formula & system & functional & remark & harmonic wavenumber [cm-1] & harmonic wavenumber (D in place of the defect's H) [cm-1] \\
\hline
zinc-blende AlAs & arsenic vacancy complexed with an interstitial hydrogen atom, charge 0, C2v symmetry, local vibrational mode: the highest of 7, an asymmetric Al-H-Al stretch & r²SCAN & the cell may be too small; may depend on the cell's size and k-points; rough, as the stretch pulls hard on its neighbours & 1099 & 783 \\